Calculated properties

At the r²SCAN level, NiBe4Ge (F-43m) shows a resistivity at 300 K of a square wire 8 nm wide in r2SCAN of 48.1 μΩ cm. According to r²SCAN, cubic BeNiSi (F-43m, cubic) has a resistivity at 300 K of a square wire 8 nm wide in r2SCAN of 23.2 μΩ cm. At the r²SCAN level, monoclinic C2ILa2 (C2/m, monoclinic) shows a resistivity at 300 K of a square wire 8 nm wide in r2SCAN of 35.7 μΩ cm. According to r²SCAN, orthorhombic Ga2Zr (Cmmm, orthorhombic) has a resistivity at 300 K of a square wire 8 nm wide in r2SCAN of 30.0 μΩ cm. At the r²SCAN level, tetragonal PrRh2Si2 (I4/mmm, tetragonal) shows a resistivity at 300 K of a square wire 8 nm wide in r2SCAN of 25.1 μΩ cm. At the r²SCAN level, rhombohedral LuS2Y (R-3m, rhombohedral) shows a resistivity at 300 K of a square wire 8 nm wide in r2SCAN of 40.7 μΩ cm. At the r²SCAN level, orthorhombic Al2Hf (Cmmm, orthorhombic) shows a resistivity at 300 K of a square wire 8 nm wide in r2SCAN of 28.0 μΩ cm. At the r²SCAN level, hexagonal HNi (P63/mmc, hexagonal) shows a resistivity at 300 K of a square wire 8 nm wide in r2SCAN of 12.7 μΩ cm.